* AlTa₂C (P6₃/mmc, hexagonal), osmium replacing aluminum: r2SCAN (remark: not checked against measurements) defect formation energy of dissolved Os, chemical potentials fixed by bulk Os and bulk Al 1.21 eV
* TaN (P-62m), K on Ta's site, the lowest of the inequivalent sites, rich limits set by the pure elements or spontaneous vacancies, ignoring other compounds: r2SCAN (remark: not checked against measurements; may not be converged with the cell's size) K impurity formation energy in the Ta-rich limit, referenced to bulk K 5.27 eV, K impurity formation energy in the N-rich limit, referenced to bulk K 2.57 eV
* Ta₂C (tantalum hemicarbide) (P3̄m1, trigonal), boron trapped by the tantalum vacancy, B coordination: 1 C + 4 Ta, vacancy E_f included, reference states: α-B (rhombohedral) and pure Ta: RPBE on rescaled r2SCAN geometries (remark: not checked against measurements) heat of solution without zero-point correction 4.09 eV
* NbN (P-6m2), O trapped at a vacancy of N, O next to 6 Nb and 2 N, including the vacancy's formation, O taken from O2 gas, removed N referred to the pure element: r2SCAN (remark: not checked against measurements) heat of solution without zero-point correction -1.38 eV, solution energy E_sol including zero-point energy -1.35 eV
* ZrN (zirconium mononitride) (Fm3̄m, cubic), sulfur trapped by the nitrogen vacancy, S coordinated by 6 Zr, vacancy formation energy included, S referenced to S₂ gas and removed N to elemental N: RPBE on rescaled r2SCAN geometries (remark: not checked against measurements) heat of solution without zero-point correction 1.72 eV, solution energy including r2SCAN zero-point energy 1.77 eV
* Nb (niobium metal) (Im3̄m, cubic), substitutional zinc atom: optB86b-vdW on r2SCAN geometries (remark: not checked against measurements) solution energy of Zn relative to bulk Zn 0.02 eV
* HfC (Fm-3m), Cd on C's site, rich limits set by the pure elements or spontaneous vacancies, ignoring other compounds: PBEsol on r2SCAN geometries (remark: not checked against measurements) Cd impurity formation energy in the Hf-rich limit, referenced to bulk Cd 4.54 eV, Cd impurity formation energy in the C-rich limit, referenced to bulk Cd 5.75 eV
* Ta₂N (ditantalum nitride) (P3̄1m, trigonal), indium replacing tantalum, element-rich limits at μ_i = μ_i(pure element) or where a vacancy formation energy reaches zero, other compounds neglected: RPBE on r2SCAN geometries (remark: not checked against measurements) In impurity formation energy in the Ta-rich limit, referenced to bulk In 3.28 eV, In impurity formation energy in the N-rich limit, referenced to bulk In 2.10 eV
* MoSi₂ (molybdenum disilicide) (I4/mmm, tetragonal), manganese replacing molybdenum: r2SCAN (remark: not checked against measurements; may not be converged with the cell's size) defect formation energy of dissolved Mn, chemical potentials fixed by bulk Mn and bulk Mo 1.33 eV
* TiB₂ (titanium diboride) (P6/mmm, hexagonal), tin replacing titanium: RPBE on r2SCAN geometries (remark: not checked against measurements; may not be converged with the cell's size) defect formation energy of dissolved Sn, chemical potentials fixed by bulk Sn and bulk Ti 7.50 eV
* AlOs (Pm3̄m, cubic), calcium replacing aluminum: PBEsol on r2SCAN geometries (remark: not checked against measurements) defect formation energy of dissolved Ca, chemical potentials fixed by bulk Ca and bulk Al 3.59 eV
* an extra Ir atom in amorphous Y2O3, charge 0, mean over cells' lowest sites: r2SCAN (remark: not checked against measurements; a learned potential made the glass) solution energy relative to bulk Ir 2.67 eV, solution energy (atomic Ir reference) -4.43 eV